Simulation summary

* clean Ru(0001), intact adsorbed BCl3, coverage = 0.99/nm2: r²SCAN on r²SCAN+rVV10 geometries (remark: at best metastable, as a reacted form is lower) adsorbate-modified work function 4.76 eV